Ba2 Cr1 Nb1 O6 in Fm-3m by r2SCAN+U shifted to the HSE06 gap → optical absorption edge at 10 μm⁻¹ (direct transitions only) 4.52 eV, direct optical absorption coefficient α at λ = 589 nm 0.00 per μm, η_max of an ideal 0.5 μm thick solar cell (direct transitions only) 0.0 %